First-principles data

With HSE06, we obtain for wurtzite-type Al0.67Sc0.33N doped with titanium on 2.08% of the cation sites and carbon on 2.08% of the anion sites (fully relaxed, single Al31Sc16TiCN47 SQS, single domain) (remark: not checked against measurements) a piezoelectric tensor element e33 of 2.63 C/m², a piezoelectric tensor element e31 of -0.74 C/m², a piezoelectric tensor element e15 of -0.22 C/m² and a thin-film piezoelectric stress constant e31,f (clamped) of -2.50 C/m². Calculations on Si-terminated MnP-type IrSi(100) with a flat, clean surface (cut with its top layer 0.76 Å above the next (Si) layer, primitive surface cell) with PBEsol + Boltzmann transport (remark: the same calculation in r2SCAN missed its lab check on pure metals) yield a 1 − p, with p the Fuchs specularity parameter (0 for specular reflection) of 0.695, a thickness-normalized surface resistivity contribution, Δρ·t per surface, thick film, current-direction average of 14.96 μΩ cm nm, a one surface's contribution to (ρ − ρ0)d in a thick film with current along [010] of 1.60 μΩ cm nm, a one surface's contribution to (ρ − ρ0)d in a thick film with current along [001] of 28.48 μΩ cm nm, an unrelaxed 1 − p, with p the Fuchs specularity parameter (0 for specular reflection) of 0.755 and a (ρ_film − ρ0)·t/2 for a thick film with two identical, totally diffuse surfaces of 21.52 μΩ cm nm.